Computed values

Within PBE+D3(BJ), TiPbCl6 (#146) is found to have a ΔEf of -1.50 eV atom⁻¹.
Within DFT (PBEsol), Ga2RuLi (#225) is found to have a ΔEf of -0.35 eV atom⁻¹.
Within DFT (PBE), NiRu3GeSi2 (#62) is found to have a ΔEf of -0.44 eV atom⁻¹.
Within BLYP, Heusler SnAg2Li is found to have a ΔEf of -0.19 eV atom⁻¹.
Within DFT (PBE), Al8Co2ZnCa (#65) is found to have a ΔEf of -0.35 eV atom⁻¹.
Sn4Au3Pt (#10) was studied in PET-OMAD-S (machine-learned potential), where its ΔEf equals -0.29 eV atom⁻¹.
Within optB88-vdW, Nb2Pd3S8 (#55) is found to have a ΔEf of -0.87 eV atom⁻¹.
AuBNI (P3m1) was studied in rev-vdW-DF2, where its ΔEf equals 0.68 eV atom⁻¹.
Within DFT (PBE), TaGeSi (#107) is found to have a ΔEf of -0.27 eV atom⁻¹.
PtAuSn2 (P-3m1) was studied in DFT (PBE), where its ΔEf equals -0.36 eV atom⁻¹.
NiGe (nickel germanide) (#194) was studied in DFT (PBEsol), where its ΔEf equals -0.34 eV atom⁻¹.
Within PET-OMat-S (machine-learned potential), Al2InN2As (#44) is found to have a ΔEf of -0.65 eV atom⁻¹.
Nb2Ba4O9 (#164) was studied in DFT (r2SCAN), where its ΔEf equals -3.17 eV atom⁻¹.
ZnCoO2 (#187) was studied in DFT-LDA, where its ΔEf equals -1.10 eV atom⁻¹.
Within PBE+U, VMnFeO6 (#102) is found to have a ΔEf of -1.93 eV atom⁻¹.
ReTaS4 (#187) was studied in rVV10, where its ΔEf equals -0.77 eV atom⁻¹.
NiPdCo (#164) was studied in MACE-MPA-0 (machine-learned potential), where its ΔEf equals 0.10 eV atom⁻¹.
Al4GeSiS10 (#31) was studied in DFT (PBE), where its ΔEf equals -0.73 eV atom⁻¹.
Rb2MnNiF6 (R3m) was studied in PBE+U, where its ΔEf equals -2.83 eV atom⁻¹.
AlMg5Li6 (#156) was studied in DFT (PBE), where its ΔEf equals -0.07 eV atom⁻¹.
TiSiO4 (titanium orthosilicate) (#164) was studied in RPBE, where its ΔEf equals -2.75 eV atom⁻¹.
Within DFT (PBE), Sc3In2N5 (#71) (remark: doubtful: it includes the strain energy of another functional's geometry) is found to have a ΔEf of -1.03 eV atom⁻¹.
Within DFT (PBEsol), VTa3Te8 (#156) (remark: doubtful: it includes the strain energy of another functional's geometry) is found to have a ΔEf of -0.31 eV atom⁻¹.
Within WC, NiFeMn2 (#123) (remark: doubtful: it includes the strain energy of another functional's geometry) is found to have a ΔEf of 0.11 eV atom⁻¹.
Li2TiWO6 (R3) was studied in RPBE (remark: doubtful: it includes the strain energy of another functional's geometry), where its ΔEf equals -2.37 eV atom⁻¹.
Cd3PSb (#67) was studied in DFT (PBE), where its ΔEf equals 0.10 eV atom⁻¹.
SnGe4Si (#156) was studied in DFT (PBEsol) (remark: doubtful: it includes the strain energy of another functional's geometry), where its ΔEf equals 0.06 eV atom⁻¹.
Hf5NbCN5 (P3m1) was studied in DFT-LDA (remark: doubtful: it includes the strain energy of another functional's geometry), where its ΔEf equals -2.05 eV atom⁻¹.
SrAg4SbBi (#160) was studied in SCAN (remark: doubtful: it includes the strain energy of another functional's geometry), where its ΔEf equals -0.29 eV atom⁻¹.
Within rSCAN, AgSi3 (#187) (remark: doubtful: it includes the strain energy of another functional's geometry) is found to have a ΔEf of 0.63 eV atom⁻¹.
In4GaAlSb6 (P3m1) was studied in DFT (r2SCAN), where its ΔEf equals -0.22 eV atom⁻¹.
Zn3CaO4 (#156) was studied in DFT (PBEsol), where its ΔEf equals -1.78 eV atom⁻¹.